{"compound": "monoclinic NbMoS2Se2", "space_group": "Pm", "method": "rev-vdW-DF2", "computed bandgap [eV]": 0.0}
{"compound": "delafossite PdCoO2", "method": "PBEsol", "DOS near EF (about ±0.4 eV) [states/eV per atom]": 0.324}